DFT results

| Formula | Space group | Theory | Calculated VBM–CBM gap [eV] |
|---|---|---|---|
| Bi2(SO4)3 | C2/c | GW (G₀W₀@r2SCAN) | 7.16 |